DFT results

Task: estimate the GGA-PBEsol result for C substituting for N (site 2 of 3) in Sc3AlN4 [Pmmm] (under +0.75% of biaxial strain in the (100) plane ({110} on the underlying cubic axes), 1 in 16).
Answer: unit-cell edge length a 3.096 Å, cell length b 4.450 Å, lattice constant c 6.210 Å, mean distance between the dopant and its 6 nearest neighbours 2.186 Å and relative change in mean atomic volume 0.420 %

Task: estimate the GGA-PBEsol result for zirconium substituting for strontium in CaCu5-type SrCu₅ (25% Zr-doped).
Answer: unit-cell edge length a 5.056 Å, lattice constant c 4.007 Å, mean distance between the dopant and its 18 nearest neighbours 3.057 Å and relative change in mean atomic volume -3.474 %

Measurements on Zr3Au (Pm-3n) find a = 5.482 Å (A15).
Task: estimate the GGA-PBEsol result for A15 Zr3Au [Pm-3n].
Answer: unit-cell edge length a 5.450 Å, ρ 9.655 g/cm^3, average nearest-neighbor distance 2.805 Å and mean Zr–neighbor distance (14 nearest neighbors) 3.167 Å

Task: estimate the GGA-PBEsol result for W₆Mo [C2/m, #12].
Answer: unit-cell edge length a 18.09 Å, cell length b 4.447 Å, lattice constant c 2.736 Å, ρ 18.18 g/cm^3, average nearest-neighbor distance 2.724 Å and cell angle beta (conventional cell) 95.83 °

Q: What does DFT-LDA give for InGaAlAs₃ [P3m1, #156]?
A: The unit-cell edge length a is 4.070 Å, the lattice constant c is 9.999 Å, the ρ is 5.050 g/cm^3, the average nearest-neighbor distance is 2.462 Å and the shortest interatomic distance is 2.427 Å.

Task: estimate the GGA-PBE result for Mg₃NP [Pnma, #62].
Answer: unit-cell edge length a 5.923 Å, cell length b 8.366 Å and lattice constant c 5.929 Å

Task: estimate the GGA-PBE result for Al substituting for Hg in defect chalcopyrite HgGa2S4 [I-4] (1 in 5).
Answer: unit-cell edge length a 5.621 Å, lattice constant c 10.47 Å, mean distance between the dopant and its 4 nearest neighbours 2.313 Å and relative change in mean atomic volume -0.303 %

Q: What does GGA-PBEsol give for palladium substituting for gold in AuCuAl₂ [P2₁/m, #11] (1 out of 8)?
A: The unit-cell edge length a is 6.249 Å, the cell length b is 3.092 Å, the lattice constant c is 6.314 Å, the mean distance between the dopant and its 11 nearest neighbours is 2.734 Å and the relative change in mean atomic volume is -0.947 %.